First-principles data

With r²SCAN, we obtain for interstitial hydrogen near the SiO2-on-Si0.75Ge0.25(001) interface, Si0.75Ge0.25 strained to Si (0.9 Å into the Si0.75Ge0.25 from interface 2, bonded to 2 Si at charge +1, bonded to 1 Si at charge -1) (remark: one site in one model; the same calculation in HSE06 missed its lab check) a transition level above valence band of Si0.75Ge0.25 (+1/-1) of 0.36 eV.
Calculations on interstitial H near the interface of pseudomorphic Si0.75Ge0.25 on Si(001) (6.8 Å into the Si from interface 1, bonded to 2 Si at charge +1, bonded to 1 Si at charge -1) with r²SCAN (remark: one site in one model; a metastable level in HSE06; the same calculation in HSE06 missed its lab check) yield a transition level above valence band of Si0.75Ge0.25 (+1/0) of 0.36 eV and a transition level above valence band of Si0.75Ge0.25 (0/-1) of 0.24 eV.
With HSE, we obtain for interstitially incorporated H close to where the HfO2/SiO2 stack meets a strained Si0.75Ge0.25(001) layer pseudomorphic to Si (0.4 Å into the Si0.75Ge0.25 from interface 4, the lower (001) face of Si0.75Ge0.25 against SiO2, bonded to 2 Si at charge +1, bonded to 1 Si at charge -1) (remark: one site in one model; a metastable level; this method missed its lab check) a transition level above valence band of Si0.75Ge0.25 (+1/0) of 0.73 eV, a transition level below conduction band of Si0.75Ge0.25 (+1/0) of 0.19 eV, a transition level above valence band of amorphous HfO2 (+1/0) of 4.23 eV, a transition level below conduction band of amorphous HfO2 (+1/0) of 1.33 eV, a transition level above valence band of amorphous SiO2 (+1/0) of 4.80 eV and a transition level below conduction band of amorphous SiO2 (+1/0) of 2.67 eV.